DFT results

When CH$_3$I(ads) on Al$_3$Ta(110) with Al termination is calculated with rev-vdW-DF2, the nearest-neighbour I_ads–Al_surf distance is 3.00 Å, the largest C-H bond length inside the adsorbate is 1.10 Å and the C–I bond length in the adsorbate is 2.17 Å. When Fe diffusion by exchange with a vacancy in Al$_3$Sc (scandium trialuminide) (space group Pm$\bar{3}$m) (Al-site substitutional–vacancy pair, vacancy also on the Al site) is calculated with r²SCAN, the QTAIM charge of Fe in the ground-state configuration is -0.73 e, the local magnetic moment on Fe in the most stable configuration is 2.49 Bohr magnetons, the relaxation volume in the lowest-energy state is -3.7 Å3, the d$_{min}$(Fe-Al) in the lowest-energy configuration is 2.77 Å and the d$_{min}$(Fe-Sc) in the lowest-energy configuration is 2.87 Å. We ran PW6B95-D3(BJ)//ωB97X-D3(BJ) on the reactant complex of the gas-phase abstraction Rh(MeCp)(chd) + H → Rh(cyclo[C(CH2)CHCHCHCH])(chd) + H2 (doublet; chd: 1,3-cyclohexadiene) (remark: not checked against measurements) and found that its ΔH(298 K) relative to separated reactants is -105.5 kJ mol⁻¹. When randomly located hydrogen interstitial defects (H_i) in Rh (rhodium) (space group Fm$\bar{3}$m) (N$_{defects}$/N$_{sites}$ = 12.0/100) is calculated with PBEsol, the electronic density of states at the Fermi energy, N(E$_F$) is 1.2 states/(eV atom).